First-principles data

Calculations on the splitting in aqueous solution, by the F⁻ anion with the NH₄⁺ cation, of the Si–N bond in the Si(NH₂)F₂-N(SiH₃)₂ cluster used to model silicon nitride (associative mechanism, 3 additional explicit waters, preformed etchant complex at 1 mol/L) with ωB97M-V/C-PCM//B3LYP-D4 (remark: this method missed its lab check) yield a relative Gibbs energy of TS4 (hydrogen transfer, 25 °C, separated reactants taken as zero) of -20.5 kJ/mol, a ΔG for forming the fourth intermediate, an adduct, from the isolated reactants at 25 °C of -32.4 kJ/mol, a ΔG(TS5, Si-N breaking) at 25 °C relative to separated reactants of -16.6 kJ/mol and a product-complex free energy at 25 °C, referenced to the free reactants of -73.0 kJ/mol.